DFT results

At the DFT-r2SCAN level, GaZn5Ni6 (space group P2/m) shows a ρ of 8.92 g/cc, an energy above the convex hull of competing phases of -3 meV atom⁻¹, a cohesive energy of 3.46 eV/atom and a Fermi-level density of states of 0.29 per eV per atom.
According to DFT-r2SCAN, ReCaB4 (space group Pbam) has a calculated band gap E_g of 0.11 eV.
At the DFT-r2SCAN level, quadruple perovskite Mn4Cu3TmO12 shows an average volume per atom of 9.4 A^3/atom.
According to r2SCAN+rVV10, Y4AsTe3 (space group Cmmm) has a shear modulus of 38 GPa and a Young modulus of 97 GPa.